Calculated properties

formula; symmetry; case; theory; plasma energy of the free electrons [eV]
ScRhSb; Pnma; -; r²SCAN, from the optical spectrum; 3.36
SrMg3Hg; P4/nmm; wavelength: 300, thickness: 10; PBEsol, from the optical spectrum; 4.75
SrNiIn2; Cmcm; -; r²SCAN, from the optical spectrum; 4.11
W2BeB; Amm2; -; r²SCAN, from the optical spectrum; 6.07
Y4SbTe3; Pm-3m; -; r²SCAN, from the optical spectrum; 4.96
YIrP; Pnma; -; r²SCAN, from the optical spectrum; 2.96
CaPdSn2; Cmcm; -; r²SCAN, from the optical spectrum; 4.77
MgPtSn; P63mc; -; r²SCAN, from the optical spectrum; 6.71
Sr2Rh5B4; Fmmm; -; r²SCAN, from the optical spectrum; 3.28
Li2AuZn; F-43m; -; r²SCAN, from the optical spectrum; 7.60
Pd6Pt9P2; R-3; -; r²SCAN, from the optical spectrum; 3.11
KNa4Sb4; Immm; -; r²SCAN+rVV10, from the optical spectrum; 5.15